PBEsol predicts that hexagonal Ba₂Bi₂LiNa in P6̄2m has a mean electron effective mass of 0.07 m_e.
PBEsol gives W3MoSe8 in P-6m2 a mean electron effective mass of 0.47 m_e.
PBE+D3(BJ) predicts that monoclinic Cl₈NbSc in P2 (remark: doubtful) has a mean electron effective mass of 2.93 m_e.
GLLB-SC gives galena (lead sulphide) in Fm3̄m (+2.4% [001] uniaxial strain) a mean electron effective mass of 0.20 m_e. In the lab, unstrained PbS (halite, Fm-3m) shows an electron mass of 0.16 m_e.